Simulation summary

HfNi2Si2 [I4/mmm] / BEEF-vdW / density of electronic states g(E) within roughly 0.4 eV on either side of the Fermi level 0.541 states/eV per atom
Sc8As3Se4 [No. 12], substitutional aluminum on the arsenic site (site 2 of 2), 1 in 6 / DFT (PBEsol) / density of electronic states g(E) within roughly 0.4 eV on either side of the Fermi level 0.477 states/eV per atom
Hf2SrN3 [No. 71], neutral interstitial hafnium, 30-atom cell / OFR2 / density of electronic states g(E) within roughly 0.4 eV on either side of the Fermi level 0.271 states/eV per atom
Ag3Mg [No. 12] / MVS / density of electronic states g(E) within roughly 0.4 eV on either side of the Fermi level 0.254 states/eV per atom
AuCaBa3 [No. 221], neutral vacancy on the calcium sublattice, 35-atom cell / HSE06 hybrid DFT / density of electronic states g(E) within roughly 0.4 eV on either side of the Fermi level 0.962 states/eV per atom
MgSc5Ni6 [Immm] / r2SCAN meta-GGA / density of electronic states g(E) within roughly 0.4 eV on either side of the Fermi level 0.631 states/eV per atom
HgRbCsF6 [No. 156] / r2SCAN+D4 / density of electronic states g(E) within roughly 0.4 eV on either side of the Fermi level 0.602 states/eV per atom
Cu2Al2Ti [No. 166] / WC / density of electronic states g(E) within roughly 0.4 eV on either side of the Fermi level 0.670 states/eV per atom
Hf2MgC [No. 166], substitutional boron on the carbon site, 1 in 13 / rev-vdW-DF2 / density of electronic states g(E) within roughly 0.4 eV on either side of the Fermi level 0.419 states/eV per atom
Pd12PtCuTa2 [No. 139] / r2SCAN+SOC / density of electronic states g(E) within roughly 0.4 eV on either side of the Fermi level 0.620 states/eV per atom
CoCuSn2 [P-6m2] / DFT (PBEsol) / density of electronic states g(E) within roughly 0.4 eV on either side of the Fermi level 0.717 states/eV per atom
Au3Ba2 [No. 166] / HSE06 hybrid DFT / density of electronic states g(E) within roughly 0.4 eV on either side of the Fermi level 0.437 states/eV per atom